Computed values

Cs2ZnF5 (space group P4/mmm), +1% biaxial strain in the (001) plane by r²SCAN → energy relative to the unstrained cell 0.455 meV/atom, mean in-plane stress, positive in tension 0.296 GPa